Q: What does PET-MAD-S 1.6 (machine-learned potential) give for Br4F2Mg3 (I4/mmm) ((001) biaxial strain, ε_∥ = +2.4%, ε_⊥ = 0)?
A: The strain-induced change in total energy is 5.483 meV per atom and the avg. in-plane stress (+ = tension) is 1.352 GPa.